HSE run on CoPt2Cu, (110)-oriented film, thickness: approx. 8 Å finished: average DOS within approximately ±0.2 eV of the Fermi level = 0.354 states/eV per atom, spin polarization ratio near the Fermi energy = -3.26 %, largest atomic spin magnetic moment = 2.537 μB